Computed values

| Compound | Symmetry | System | Method | Remark | Result |
|---|---|---|---|---|---|
| orthorhombic Ba1 O7 Te2 Zn1 | Ama2, No. 40 | - | r2SCAN with HSE06 band edges | - | Fermi-level limit for hole doping measured upward from the top of the valence band 1.16 eV |
| tetragonal Cd1 Mg2 Se4 Zn1 | I-42m, No. 121 | V_{Se} | r2SCAN+rVV10 with HSE06 band edges | - | ZPL of the conduction-band-to-defect transition (initial charge state +1) 1.59 eV; lattice relaxation energy for electron capture by the +1 charge state 1.00 eV; average phonon energy for electron capture in charge state +1 15 meV; lower limit on the Huang–Rhys factor for electron capture by a center of charge +1 65.4; classical ΔE_b for nonradiative electron capture at charge +1 0.09 eV; peak emission energy E_em for electron capture at charge +1 (if radiative) 0.59 eV |
| tetragonal Ca1 Cu1 N1 | P4_2/mmc, No. 131 | V_{Ca}, in the growth regime where the defect forms most readily | r2SCAN with HSE06 band edges | further charges may be stable | formation energy (E_F = E_g/2) 4.12 eV |
| chalcopyrite Ga2AsP | - | (1 0 2) face, Ga2AsP termination above Ga2AsP | r2SCAN | - | surface energy γ 0.81 J m-2 |
| monoclinic F1 Te1 Tl2 | C2/m, No. 12 | - | r2SCAN+rVV10 | - | layer exfoliation energy 18.9 meV/Å²; E_exf 96 meV per atom; exfoliation energy from a more stable stacking 19.9 meV/Å² |
| monoclinic Be2 Mg1 S3 | Cc, No. 9 | Be_{i}, in the growth regime where the defect forms most readily | r2SCAN with HSE06 band edges | - | charge-state +2 formation energy (E_F at the VB maximum) -2.58 eV; charge-state 0 formation energy (E_F at the VB maximum) 4.06 eV; charge-state -1 formation energy (E_F at the VB maximum) 7.77 eV; charge-state -2 formation energy (E_F at the VB maximum) 11.86 eV |
| WC-type tantalum nitride | P-6m2, No. 187 | vacancy-assisted diffusion of substitutional O on N sites | r2SCAN | - | migration barrier in the (0 0 1) plane 3.95 eV; highest solute-jump saddle-point energy E_sp 3.17 eV; upper limit on E_mig for 3D diffusion 6.30 eV |
| Ba2Si5N8 | Pmn21 | Ni on Si's site, site 4b at 0.25 0.66 0.19 | r2SCAN with HSE06 band edges | further charges may be stable | N_unpaired (q = -1) 3; N_unpaired (q = -2) 2; N_unpaired (q = -3) 1 |
| monoclinic Ca3 Hf4 O12 Sr1 | Pm, No. 6 | Nb_{Hf}, Wyckoff 2c, x = 0.49, y = 0.25, z = 0.96 | HSE06 | - | (+/0) donor level above the valence band 4.28 eV; (+/0) donor level below the conduction band 1.79 eV; (0/-) acceptor level above the valence band 4.89 eV; (0/-) acceptor level below the conduction band 1.18 eV; (-/2-) double acceptor level above the valence band 5.61 eV; (-/2-) double acceptor level below the conduction band 0.46 eV |
| monoclinic zinc phosphorus trisulfide | C2/m, No. 12 | - | r2SCAN+rVV10 | - | layer exfoliation energy 16.6 meV/Å²; E_exf 51 meV per atom; monolayer E_vac − E_VBM 6.34 eV; monolayer electron affinity 3.63 eV |
| triclinic Bi4 O11 Ta2 | P-1, No. 2 | Cl_{O}, Wyckoff 2i, x = 0.09, y = 0.61, z = 0.12, growth conditions giving the defect its lowest formation energy | r2SCAN with HSE06 band edges | - | formation energy (E_F = E_g/2) 1.93 eV |
| tetragonal Bi2 Cl1 Ho1 O4 | P4/mmm, No. 123 | (1 0 2) face, O termination above O and Bi, from the bulk band edges | HSE06 | 4f levels left out | ionization potential 6.43 eV |
| beta-Ga2O3 | C2/m | Ca on Ga's site next to Li on Ga's site | HSE06 | the host may rearrange around Ca_Ga–Li_Ga(+1); shallow levels aren't counted | highest stable charge state 1 e |
| monoclinic C4H8Cl2NpO3 | C2/c, No. 15 | (0 0 1) face, HCl termination above H | r2SCAN+rVV10 | - | site-projected magnetic moment of the outermost Np atoms 0.79 Bohr magnetons |
| rock-salt RbF | Fm-3m | (210) surface, ending in half a plane of RbF over RbF | r2SCAN | - | E − E_VBM of occupied surface states 0.45 eV; average surface stress (f_xx + f_yy)/2 (positive in tension) 0.3 N/m |
| monoclinic bismuth diselenide | C2/m, No. 12 | H_{i} | r2SCAN+rVV10 with HSE06 band edges | - | (+/-) transition level above the valence band 0.62 eV; (+/-) transition level below the conduction band 0.17 eV |